First-principles data

Formula, Symmetry, System, Theory, Remark, Formation energy [eV]
Ti2TaRuAl8, "Amm2, no. 38", "neutral aluminum vacancy (next to 6 Al, 2 Ru, 1 Ta and 3 Ti), 36-atom cell, from the pure elements", PET-MAD-S 1.6 (machine-learned potential), -, 1.91
Ti2CO, "R-3m, no. 166", "neutral interstitial nitrogen atom, 28-atom cell, from the pure elements", DFT-PBE, doubtful: it includes the strain energy of another functional's geometry, 2.22
HfMo2, Fd-3m, "neutral Mo-on-Hf antisite, 24-atom cell, Hf-rich", DFT-PBEsol, -, 1.90
cubic CsO4Cl, "F-43m, no. 216", "neutral oxygen vacancy, 24-atom cell, from the pure elements", MACE-MPA-0 (machine-learned potential), -, 0.47
ZnAg3, "P6_3/mmc, no. 194", "neutral interstitial oxygen atom, 24-atom cell, Ag-rich", DFT (r2SCAN), -, -0.72
HfZrS3Se, "P3m1, no. 156", "neutral hafnium vacancy (next to 6 S), 36-atom cell, from the pure elements", DFT (LDA), doubtful: it includes the strain energy of another functional's geometry, 7.49
rhombohedral perovskite LaGaO3, -, "neutral gallium vacancy, 30-atom cell, from the pure elements", DFT-PBE, doubtful: it includes the strain energy of another functional's geometry, 8.16
MgZnO2, P3m1, "neutral Zn vacancy, under -4.5% of biaxial strain in the (0001) plane, 36-atom cell, from the pure elements", DFT-PBEsol, -, 5.82
Ga2NAs, "R3m, no. 160", "neutral interstitial copper atom, 28-atom cell, from the pure elements", DFT (r2SCAN), doubtful: it includes the strain energy of another functional's geometry, 0.95
Hf3CN2, "P-3m1, no. 164", "neutral hafnium vacancy (next to 3 C and 3 N), 24-atom cell, from the pure elements", PET-OMat-S (machine-learned potential), -, 4.39
Ba2ZrTiO6, "Pmm2, no. 25", "neutral zirconium antisite on the titanium site, 40-atom cell, from the pure elements", DFT-PBEsol, -, -0.75
Pb5Sb, "R32, no. 155", "neutral lead vacancy (next to 10 Pb and 2 Sb), 24-atom cell, Pb-rich", SCAN, doubtful: it includes the strain energy of another functional's geometry, 0.18
VNbO4, "Imm2, no. 44", "neutral interstitial oxygen, 24-atom cell, from the pure elements", DFT (r2SCAN), doubtful: it includes the strain energy of another functional's geometry, -0.60
GeSi2N4, "Pm, no. 6", "neutral nitrogen vacancy (site 8 of 8), 28-atom cell, from the pure elements", MACE-MPA-0 (machine-learned potential), -, 4.73
ScAlN2, P3m1, "neutral Al interstitial, 36-atom cell, from the pure elements", PET-OMAD-S (machine-learned potential), -, 3.99
Sc4AlInN6, "Cmmm, no. 65", "neutral nitrogen vacancy (site 2 of 4), 24-atom cell, from the pure elements", WC, doubtful: it includes the strain energy of another functional's geometry, 1.86